hexagonal WO2 (P63/mmc, hexagonal), neutral vacancy on the O sublattice, supercell size: 24 atoms by HSE06@PBE → theoretical maximum gap around the Fermi energy 0.967 eV, theoretical occupied-unoccupied gap 0.967 eV
anti-CdCl2-type Cs2O (R-3m, rhombohedral), N incorporated on the O sublattice, 25% N doping by DFT (PBEsol) → theoretical maximum gap around the Fermi energy 0.200 eV, theoretical occupied-unoccupied gap 0.000 eV; vs observed: undoped Cs2O (R-3m): band gap = 2.0 eV
orthorhombic In3GaAlP5 (Imm2, orthorhombic), Se incorporated on the P sublattice (site 5 of 5), 20% Se doping by PBEsol+D3(BJ) → theoretical maximum gap around the Fermi energy 0.344 eV, theoretical occupied-unoccupied gap 0.000 eV
rhombohedral BAlNP (R3m, rhombohedral), C incorporated on the N sublattice, 1 of 7 replaced by DFT (PBEsol) → theoretical maximum gap around the Fermi energy 0.568 eV, theoretical occupied-unoccupied gap 0.000 eV